DFT results

At the B3LYP level, Sc2Bi2Se4TeS [C2/m] (remark: doubtful: it includes the strain energy of another functional's geometry) shows a Bi₄Se₄TeS–Sc₄Se₄TeS mixing energy (C2/m endmembers as reference) of 29.23 meV atom⁻¹.